We ran HSE06 on r2SCAN geometries on an O atom (bonded to 2 In and 2 Zn; 2.71 Å from the defect) at an O vacancy with one H 3.6 Å away (charge -1; as H on metal; the missing O was bonded to 1 In and 3 Zn; the metals nearest to the vacant site are In at 2.0 Å, Zn at 2.1 Å, In at 2.4 Å, In at 2.6 Å and Zn at 3.1 Å) in amorphous In-Zn-O with In:Zn = 1:1 (remark: such values missed their lab check; a learned potential made the glass; it may ionize in a larger cell; metals trap two of the electrons, and in HSE06 such forms are almost never as stable as charge +1) and found that its oxygen-17 quadrupolar coupling C_Q is 3.95 MHz.